Computed values

1. tetragonal AlW2Mo5 (I4/mmm): PET-OMat-S (machine-learned potential) bulk modulus 232 GPa
2. hexagonal RhZn2Al6 (P-62m): PBEsol bulk modulus 95 GPa